- Ir₃ZnGa₂ (space group P4/mmm, #123), (110)-oriented surface, 8.5 Å slab: DFT (PBEsol) work function φ 5.15 eV
- 3C-SiC (space group F-43m), V substituting for Si, 3.7% V: TM net spin magnetisation per cell 0.959 μ_B, largest on-site spin moment 0.824 μ_B
- Y₂IrGa₃ (space group P6₃/mmc, #194): MACE-MPA-0 (machine-learned potential) C44 64.05 GPa, ν_H 0.287, longitudinal sound speed in the polycrystalline material 4.510 km/s, v_t (polycrystal) 2.463 km/s, θ_D from the mean sound velocity 308.5 K
- CaLa2P (space group R-3m), (11-20) surface, 6.0 Å film: hybrid DFT (HSE06) DOS near E_F (about ±0.2 eV) 1.157 states/eV per atom
- IrCo₂Ni₂Al₅ (space group P4mm, #99): r2SCAN+rVV10 DOS near E_F (about ±0.2 eV) 0.301 states/eV per atom, spin polarisation near the Fermi level 22.74 %, largest on-site spin moment 0.830 μ_B
- Y₃Sc₂ (space group C2/c, #15): hybrid DFT (HSE06) DOS near E_F (about ±0.2 eV) 1.402 states/eV per atom
- FeAl₆ (space group Cmcm, #63), Ge_Al defect (site 2 of 3), substitution level 1/24: DFT (PBEsol) DOS near E_F (about ±0.4 eV) 0.351 states/eV per atom
- Nb₃Co (space group Pm3̄n, #223), neutral Co_Nb defect, 32-atom simulation cell: MS-B86bl DOS near E_F (about ±0.4 eV) 1.041 states/eV per atom
- AgInSe2 (space group Pna21), (100) surface, 3.7 Å film: hybrid DFT (HSE06) ionization potential 6.34 eV
- RaCa₂As₂ (space group P3̄m1, #164), (112̄0)-oriented surface, 4.9 Å slab: DFT (PBEsol) ionization potential 3.43 eV
- CaHf₂Ni₉ (space group C2/m, #12), Pt_Ni defect (site 2 of 3), substitution level 1/27: OFR2 DOS near E_F (about ±0.4 eV) 1.004 states/eV per atom, spin polarisation near the Fermi level -12.26 %, largest on-site spin moment 0.178 μ_B
- Y3PdAl3Si2 (space group P-62m), (10-10) surface, 5.9 Å film: hybrid DFT (HSE06) (remark: doubtful: it includes the strain energy of another functional's geometry) γ_surf 1.34 J/m^2
- Sr₃Al₂Ge₄ (space group C2/m, #12), (110)-oriented surface, 3.9 Å slab: MACE-MPA-0+D3(BJ) (machine-learned potential) γ_surf 0.87 J/m^2
- In₃GaAl₂As₆ (space group Cm, #8): DFT (r2SCAN) mean atomic volume 25.5 Å³/atom
- CoNiCu6 (space group R3m): EAM (force field) incompressibility 139 GPa
- Mg₁₄AgIn (space group P4/mmm, #123), neutral V_Mg defect (site 4 of 5), 32-atom supercell, referenced to the pure elements: PET-OMat-S (machine-learned potential) formation energy E_f 0.79 eV
- K2NaScF6 (space group I4/m), (100) surface, 11.9 Å film: hybrid DFT (HSE06) average nearest-neighbor distance ⟨d_NN⟩ 2.132 angstrom, slab thickness between the outermost nuclei 11.22 angstrom, shortest interatomic distance 1.927 angstrom
- Mg3GeSi4N8 (space group C2), neutral Si vacancy (site 2 of 3), 32-atom cell: DFT (r2SCAN) mean outward displacement of first-shell atoms from the defect site 0.315 angstrom, largest displacement of a host atom 0.514 angstrom
- LaScNiP₂ (space group P6₃mc, #186), (101̄0)-oriented surface, 6.9 Å slab: DFT (PBEsol) γ_surf 1.65 J/m^2
- MgScPd₅Pt (space group I2₁2₁2₁, #24): DFT (PBEsol) heat of formation -0.69 eV per atom
- Sc₄Zn (space group I4/mmm, #139), Li_Zn defect, substitution level 1/5: DFT (r2SCAN) a-axis length 3.286 angstrom, unit cell dimension c 21.05 angstrom, mean distance between the dopant and its 8 nearest neighbours 2.919 angstrom, relative variation of the volume per atom 0.588 %
- CaPt₂AlSi (space group P4/nmm, #129), (100)-oriented surface, 8.3 Å slab: hybrid DFT (HSE06) computed band gap 0.00 eV
- Co₄InO₈ (space group F4̄3m, #216): DFT (r2SCAN) a-axis length 8.148 angstrom, density 5.876 g cm⁻³, average nearest-neighbor distance ⟨d_NN⟩ 1.900 angstrom, shortest interatomic distance 1.867 angstrom
- TaNb₂W₄Mo (space group Pmmm, #47), substitutional vanadium impurity at the Nb site, substitution level 1/8: DFT (r2SCAN) DOS near E_F (about ±0.4 eV) 0.526 states/eV per atom
- ordered Sn₀.₅Ge₀.₄₃₇₅Si₀.₀₆₂₅ (space group P1, #1), Al_Sn defect (site 3 of 8), substitution level 1/16: vdW-DF-cx DOS near E_F (about ±0.4 eV) 0.146 states/eV per atom
- Ba₂Bi (space group I4/mmm, #139), (100)-oriented surface, 10.4 Å slab: WC work function φ 0.68 eV
- Pd₈AuIn₂ (space group Immm, #71), (001)-oriented surface, 6.0 Å slab: hybrid DFT (HSE06) work function φ 4.59 eV
- Ga₅N₂As₂Sb (space group R3m, #160), (112̄0)-oriented surface, 3.7 Å slab: r2SCAN+D3(BJ) γ_surf 0.21 J/m^2
- Rb2AgCuBr4Cl2 (space group I4/mmm): r2SCANh computed widest band gap in the vicinity of the Fermi level 2.630 eV
- In₂Se₅ (space group I4/m, #87), (100)-oriented surface, 10.9 Å slab: BLYP+D3 ionization potential 5.46 eV
- Hf₃NbMo₂N₆ (space group R3, #146), Ta_Nb defect, substitution level 1/4: DFT (PBEsol) substitution energy 0.06 eV
- Pd5Ni2 (space group I4/mmm): DFT (PBEsol) DOS near E_F (about ±0.4 eV) 1.616 states/eV per atom, spin polarisation near the Fermi level -28.19 %, largest on-site spin moment 0.793 μ_B